Calculated properties

According to DFT-r2SCAN, AmSiO₄ in I4₁/amd, no. 141 has an atomic volume of 12.5 Å³/atom.
According to r2SCAN+rVV10, In2Te2Se in Cc has a lowest zone-center optical phonon frequency of 32 cm^-1 and a highest zone-centre phonon wavenumber with the longitudinal-optical (LO) correction of 236 cm^-1.